DFT results

Q: What does vdW-DF3-opt2 give for the (110) facet of VRh3Ga2 (P4/mmm, #123) (8.0 Å thick film) (remark: doubtful: it includes the strain energy of another functional's geometry)?
A: The E_surf is 1.89 J/m^2.

Q: What does HSE give for the (100) facet of LaPdMnGe2 (I-4m2, #119) (6.4 Å thick film) (remark: doubtful: it includes the strain energy of another functional's geometry)?
A: The E_surf is 1.51 J/m^2.

Task: estimate the HISS result for the (100) surface of SrMg2InSn (I4mm) (7.0 Å film) (remark: doubtful: it includes the strain energy of another functional's geometry).
Answer: E_surf 0.84 J/m^2

Q: What does r²SCAN give for the (001) facet of TaPt (Pmma, #51) (14.9 Å thick film)?
A: The E_surf is 2.45 J/m^2.

Task: estimate the HSE result for the (101) surface of Ba4SnP (P4/mmm) (13.7 Å film) (remark: doubtful: it includes the strain energy of another functional's geometry).
Answer: E_surf 0.33 J/m^2

Task: estimate the DFT-LDA result for the (101) facet of TiPd3Zn2 (P4/mmm, #123) (11.0 Å thick film) (remark: doubtful: it includes the strain energy of another functional's geometry).
Answer: E_surf 2.11 J/m^2

Q: What does r²SCAN give for the (010) facet of NaBH3 (P-1, #2) (12.7 Å thick film)?
A: The E_surf is 0.26 J/m^2.

Q: What does PET-OMAD-S (machine-learned potential) give for the (010) facet of Ba3CuIn (C2/m, #12) (8.6 Å thick film)?
A: The E_surf is 0.22 J/m^2.

Task: estimate the MACE-MPA-0 (machine-learned potential) result for the (001) surface of Hf2NiC (Cmcm) (8.4 Å film).
Answer: E_surf 2.22 J/m^2

Task: estimate the GGA-PBEsol result for the (010) surface of BaVS3 (Cmc21) (22.8 Å film).
Answer: E_surf 0.34 J/m^2

Task: estimate the r²SCAN result for the (110) facet of BaCaZnIn (F-43m, #216) (8.3 Å thick film).
Answer: E_surf 0.55 J/m^2

Task: estimate the GGA-PBEsol result for the (11-20) facet of Y2CF2 (P-3m1, #164) (7.3 Å thick film).
Answer: E_surf 1.49 J/m^2

Task: estimate the HSE result for the (101) facet of LaNi4Ge2 (I4/mcm, #140) (13.1 Å thick film) (remark: doubtful: it includes the strain energy of another functional's geometry).
Answer: E_surf 1.48 J/m^2

Q: What does SOGGA give for the (010) facet of Cd2Hg3S3Se2 (Imm2, #44) (6.3 Å thick film) (remark: doubtful: it includes the strain energy of another functional's geometry)?
A: The E_surf is 0.30 J/m^2.

Q: What does PET-OMAD-S (machine-learned potential) give for the (11-20) facet of RuPtAl4 (R-3m, #166) (6.2 Å thick film)?
A: The E_surf is 1.39 J/m^2.

Q: What does PET-OMat-S (machine-learned potential) give for the (11-20) facet of Zr4GaPN2 (P-6m2, #187) (5.0 Å thick film)?
A: The E_surf is 1.67 J/m^2.

Q: What does GGA-PBEsol give for the (010) facet of U2SbAsSe2 (P21/m, #11) (8.0 Å thick film)?
A: The E_surf is 1.10 J/m^2.

Task: estimate the MS-PBEl result for the (10-10) facet of Mg3PdAl3Ge2 (P-62m, #189) (17.5 Å thick film) (remark: doubtful: it includes the strain energy of another functional's geometry).
Answer: E_surf 0.92 J/m^2

Q: What does GGA-PBEsol give for the (110) facet of RuCuAl2 (Fm-3m, #225) (8.4 Å thick film)?
A: The E_surf is 1.61 J/m^2.

Q: What does GGA-PBEsol give for the (11-20) facet of LiBC (P63/mmc, #194) (8.2 Å thick film)?
A: The E_surf is 2.95 J/m^2.

Q: What does r²SCAN give for the (110) facet of Pb4SnS5 (I4/m, #87) (6.6 Å thick film)?
A: The E_surf is 0.31 J/m^2.

Task: estimate the MACE-MPA-0 (machine-learned potential) result for the (010) surface of La3Pt2NiZnSn2 (Amm2) (12.9 Å film).
Answer: E_surf 0.86 J/m^2

Task: estimate the SevenNet-l3i5 (machine-learned potential) result for the (110) facet of HfZr2Ti2N5 (I4mm, #107) (8.9 Å thick film).
Answer: E_surf 1.30 J/m^2

Q: What does vdW-DF-cx give for the (100) facet of CaCuBi (P4/nmm, #129) (11.3 Å thick film) (remark: doubtful: it includes the strain energy of another functional's geometry)?
A: The E_surf is 0.82 J/m^2.

Task: estimate the r²SCAN result for the (110) surface of Mg2IrZn2 (C2/c) (8.5 Å film).
Answer: E_surf 1.05 J/m^2

Task: estimate the GGA-PBEsol result for the (010) surface of CuGe2P3 (Cc) (17.0 Å film).
Answer: E_surf 0.91 J/m^2

Task: estimate the HSE result for the (010) facet of Zr2TiN2 (C2/m, #12) (9.2 Å thick film) (remark: doubtful: it includes the strain energy of another functional's geometry).
Answer: E_surf 1.70 J/m^2

Task: estimate the rMS-RPBEl result for the (101) surface of ScTi4Ir5 (P4/mmm) (8.7 Å film) (remark: doubtful: it includes the strain energy of another functional's geometry).
Answer: E_surf 2.58 J/m^2

Q: What does r²SCAN give for the (110) facet of MnFe4Al3 (P4/mmm, #123) (6.0 Å thick film) (remark: doubtful)?
A: The E_surf is 1.83 J/m^2.

Q: What does SevenNet-0 (machine-learned potential) give for the (010) facet of Li2NbO3 (C2/m, #12) (4.4 Å thick film)?
A: The E_surf is 1.58 J/m^2.

Q: What does PBEsol+D3(BJ) give for the (10-10) facet of SnAs (P63/mmc, #194) (6.9 Å thick film) (remark: doubtful: it includes the strain energy of another functional's geometry)?
A: The E_surf is 0.95 J/m^2.

Q: What does r²SCAN give for the (11-20) facet of CaLaPd4Ge2 (P-6m2, #187) (6.5 Å thick film)?
A: The E_surf is 1.08 J/m^2.